Calculated properties

| Formula | Symmetry | Method | Calculated band gap Eg [eV] |
|---|---|---|---|
| Cd₂PbGeP₄ | I4̄ | HSEsol | 0.8 |